DFT results

Crystal, Method, Remark, "Maximum possible log10 k∞ at 200 °C, k∞ in s⁻¹", "Maximum possible log10 k∞ at 300 °C, k∞ in s⁻¹", "Maximum possible log10 k∞ at 400 °C, k∞ in s⁻¹"
gas-phase reaction GeH3I → GeH3 + I, a collision-limit estimate on ωB97M-V//PBE0-D3(BJ), not checked against measurements, -12.7, -7.7, -4.1
the gas-phase reaction Nb(SiH3)Cl4 → NbCl4 + SiH3, a collision-limit estimate on r²SCAN-D4//PBE0-D3(BJ), not checked against measurements, 3.2, 5.7, 7.5